| formula | space group | case | theory | remark | substitution energy [eV] |
|---|---|---|---|---|---|
| BeAl2SiN4 | I-42m | Al-site Sn, 1 out of 16 | DFT (LDA) | doubtful: it includes the strain energy of another functional's geometry | 5.72 |